DFT results

perovskite KNiF3 [Pm-3m] by SevenNet-l3i5 (machine-learned potential) => V/N 13.5 A^3/atom
La2STeH2 [P-3m1] by SevenNet-l3i5 (machine-learned potential) => V/N 20.4 A^3/atom